First-principles data

- tetragonal In(101) deposited on hexagonal HfB2(11-20), fit 3: r2SCAN+rVV10 work of separation 2.34 J/m², shortest distance across 2.40 Å, contact potential -0.533 eV
- film of Eu on Cd2SeTe(001): r2SCAN interface energy -5.31 J/m²
- cubic PrN(100) deposited on tetragonal SnO2(100): r2SCAN+rVV10 work of separation 1.02 J/m², shortest distance across 2.44 Å, interface dipole -2.80 eV
- Sc(10-10)/ZrNCl monolayer contact: r2SCAN+rVV10 with HSE06 band edges (remark: the sheet didn't stay whole; this method failed a lab check: a barrier's change between two contacts, against spectra) electron barrier -0.268 eV, hole barrier 3.15 eV
- cubic CdSe(111)A deposited on orthorhombic Ag2BaSnSe4(100), fit 2: r2SCAN+rVV10 work of separation 0.695 J/m², shortest distance across 2.48 Å, interface dipole 0.00126 eV
- LaOBr/HfSe3 vdW heterojunction: r2SCAN+rVV10 with HSE06 band edges (remark: this method failed a lab check: barrier for holes) hole barrier from the lower sheet into the upper 2.23 eV
- Fm-3m Al(111) on R-3m Sb2Te2Se(0001): r2SCAN+rVV10 shortest distance across 2.96 Å, interface dipole -0.172 eV
- cubic TiN(100)/cubic CaSe(100) interface: r2SCAN+rVV10 with HSE06 band edges (remark: this method failed a lab check: a barrier's change between two metals on one substrate) electron barrier 0.216 eV, hole barrier 2.63 eV
- Ca2(O2)F2 (No. 12): r2SCAN+rVV10 density 3.22 g/cm³, energy above competing phases 7 meV/atom, cohesive energy 5.23 eV/atom
- cubic YPt2(100) deposited on orthorhombic Ca2Sn(001): r2SCAN+rVV10 shortest distance across 2.58 Å, interface dipole 1.54 eV
- ZrS2 on ZrSe2: r2SCAN+rVV10 with HSE06 band edges electron barrier from the lower sheet into the upper -0.0848 eV
- hexagonal WSe2(0001) on orthorhombic YBO3(100): r2SCAN+rVV10 with HSE06 band edges valence offset (film less substrate) 1.82 eV, conduction offset (film less substrate) -3.88 eV